DFT results

TiMnRuAl (F-43m) was studied in DFT (r2SCAN), where its net magnetization equals 0.51 μB/atom.
Within DFT-PBEsol, tetragonal Co2Pd2Ni (I4mm) is found to have a net magnetization of 0.92 μB/atom.